First-principles data

With DFT (r2SCAN), we obtain for β-TaNO (001) [P2$_1$/c, #14] (10.2 Å film) an ionisation energy of 7.2 eV.
With DFT-PBEsol, we obtain for SnSi$_2$Ge$_3$ [Cm, #8] a lattice constant a of 7.020 angstrom, a unit-cell parameter b of 12.16 angstrom, a lattice parameter c of 7.029 angstrom and an interaxial angle β in the conventional cell of 109.4 deg.